The (111) surface of Lu6Al2C in Fm-3m was studied in r2SCAN+rVV10, where its surface energy equals 1.34 J/m2.
Within DFT (r2SCAN), Y4SbTe3(201) surface in Cmmm is found to have a surface energy of 0.43 J/m2.
TiMo7(001) surface in P4/mmm was studied in DFT (r2SCAN), where its surface energy equals 3.42 J/m2.
Fe5Ga(001) surface in Cmmm was studied in DFT (r2SCAN), where its surface energy equals 2.21 J/m2.